scandium zirconium antimonide ScZr2Sb (P4_2/mmc), (112) surface plane
functional: r2SCAN+rVV10
work function: 3.49 eV